An H atom (of a hydroxyl; nearest O at 0.982 and 2.87 Å; its O has Zn at 1.98 Å (which has 4 O), Zn at 2.01 Å (4 O), Zn at 2.07 Å (4 O); H at 1.53 Å) at two interstitial H from a split H2 (charge 0; as one H on metal and a hydroxyl; the metals nearest to either H are Zn at 1.7 Å, Zn at 1.7 Å, Zn at 2.3 Å, Zn at 2.4 Å and Zn at 2.6 Å) in non-crystalline In-Zn oxide of metal composition In:Zn = 1:5 was studied in LAK on r2SCAN geometries (remark: such values missed their lab check, which had only other elements; a learned potential made the glass), where its ²H quadrupole coupling C_Q (eQV_zz/h) equals 0.247 MHz and its asymmetry parameter of the nuclear quadrupole interaction equals 0.06.
an O vacancy with added N near the interface of SiO2 on the polar faces of Al0.25Ga0.75N (1.0 Å into the amorphous SiO2 from interface 1, the metal face, (0001), of Al0.25Ga0.75N against SiO2) was studied in DFT-HSE06 (remark: one site in one model), where its net spin magnetic moment in charge state 0 equals 1 Bohr magnetons, its minimum bond length at the N atom (N–Si bond), charge state 0 equals 1.705 Å, its IAO atomic charge of N for the defect in charge state 0 equals -0.79 e and its largest Hirshfeld-projected spin on any one atom, an N atom, charge state 0 equals 0.75 Bohr magnetons.
AlH2(EtCp) adsorbed on Al/Ru-terminated RuAl(110) was studied in detailed balance with unit sticking on rev-vdW-DF2 (remark: this method missed its lab check on binding energies; an adsorbate's ring lies on the surface, and has nearly left its metal), where its log10 of the thermal desorption rate constant k_des in s⁻¹ at 200 °C equals -27.8, its log10 of the thermal desorption rate constant k_des in s⁻¹ at 300 °C equals -19.6 and its log10 of the thermal desorption rate constant k_des in s⁻¹ at 400 °C equals -13.8.
Within DFT-r2SCAN, vacancy-assisted K migration in AlRh in Pm-3m (substitutional on the Rh site, paired with V_Rh) (remark: not checked against measurements; an upper bound; activation energies built on it missed their lab check) is found to have a barrier to long-range 3D migration of 3.32 eV and a highest transition-state energy among the impurity hops, referenced to the ground-state impurity–vacancy complex of 0.50 eV.
Within transition-state theory on rev-vdW-DF2//r2SCAN+rVV10, the reaction Ti(NMe2)4 → Ti(NMe2)3* + NMe2* (dissociative adsorption) on bare Cu(110) (1.08 nm² cell) (remark: r2SCAN+rVV10 missed its lab check on barriers; a structure isn't fully relaxed; crowded by its periodic images) is found to have a log10(k/s⁻¹) from the adsorbed state at 100 °C of 3.0, a log10(k/s⁻¹) from the adsorbed state at 200 °C of 5.1, a log10(k/s⁻¹) from the adsorbed state at 300 °C of 6.4 and a log10(k/s⁻¹) from the adsorbed state at 400 °C of 7.4.
Within PBE0-D3(BJ) on r2SCAN+rVV10 geometries, one NO molecule in amorphous SiBCN with 8% H (modelled as Si28B24N54C8H10) (at one cell's bottleneck, in a ring of 8 Si, 3 B and 11 N atoms, centred 1.95 Å from the nearest atom of the undisturbed glass, closest contact O to H 2.00 Å) (remark: not checked against measurements; the glass is a bond-switching model; the search can miss sites where the gas takes an electron or reacts; for the intact gas, which may also react with the glass) is found to have a permeation barrier (highest point on the lowest-barrier path through the glass, relative to the free gas) of 0.78 eV.
The band of the scissor of BH2 bonded to Si (one mode per cell) at the reacting site after the step BH3(g) → BH2* + H* (at the two atoms of one dimer (bare Si and bare Si)) on clean (001) surface of Si0.25Ge0.75, 2×1-reconstructed (2.5 nm² per periodic cell) was studied in rev-vdW-DF2 (remark: not checked against measurements; the product may have lower forms), where its absolute IR intensity A per cell (E-field perpendicular to the surface) equals 12 km/mol.
thermal ALD of Co on Co(0001) from Co(EtCp)2 and HCOOH (doses: 10 Pa for 2 s then 100 Pa for 10 s, with 5 s purges) was studied in a mean-field microkinetic model on rev-vdW-DF2 (worse than guessing on published processes) (remark: this model missed its lab check; may miss an oxide, with no Hubbard U; the model has no sink for the precursor's carbon, so any that stays limits growth; saturation is unsure, as dense layers rebuild the surface; self-limited growth), where its net number of Co atoms deposited per unit area per cycle at 400 °C equals 1.1 atoms/nm².
Within ωB97M-V//r2SCAN+rVV10, the reaction H2O(g) → OH* + H* (dissociative adsorption; OH goes to the In atom and H to the N atom) at two bonded surface atoms (bare In and bare N) on InN(11-20) surface without adsorbates (in-plane supercell area 1.40 nm²) (remark: not checked against measurements) is found to have an adsorption energy of the reactant before it reacts (negative values mean binding) of -1.40 eV and a reaction energy relative to the separated reactants of -1.68 eV.
A complex of a Sc-on-Hf substitution and an Y-on-Hf substitution in monoclinic HfO2 in P2_1/c (charge -1, spin 1/2, about C1 symmetry, nucleus: Hf with 7 O at 2.02 to 2.21 Å, 2.17 Å from the atom with the most spin) was studied in DFT-HSE06 (remark: this charge is never the stable one; the isotropic part lacks core polarization), where its ¹⁷⁷Hf principal hyperfine coupling constant (smallest in magnitude) equals -16.4 MHz, its ¹⁷⁷Hf HFC principal value A_ii (second largest in magnitude) equals -17.2 MHz and its principal component of A(¹⁷⁷Hf) with the largest absolute value equals -19.1 MHz.
Within r2SCAN molecular dynamics, one impact of a neutral 25 eV Ar atom on Si(100)-(2×1), with one Cl on each dimer atom, after 3.4 exchanges per nm² of Cl for F (incident along the normal, aimed at a point 0.1 Å from the highest Si atom, on a line that passes 0.58 Å from F 1.5 Å above the top and 0.10 Å from Si at the top, slab at 0 K) (remark: not checked against measurements; one trajectory, not a mean) is found to have a number of the slab's bonds left broken between the atoms that remain, after relaxing of 2 and a post-relaxation number of new bonds between the remaining slab atoms of 2.
The etch step *AlF + HF(g) → *AlF-F + H (on 1 N) (HF splitting its H-F bond) on F-covered AlN(0001), 3 F per 4 top-layer Al (at a site with one Al that starts bonded to F at 1.67, N at 1.91, N at 1.93 and N at 1.93 Å, 1.00 nm² cell) was studied in HSE06-D3(BJ)//r2SCAN+rVV10 (remark: not checked against measurements; a higher saddle may lie on the way; the polar slab has an unscreened field; the saddle covers only a later part of the step), where its activation energy E_a with respect to the adsorbed reactant state equals 1.29 eV and its barrier height relative to the separated reactants equals -0.10 eV.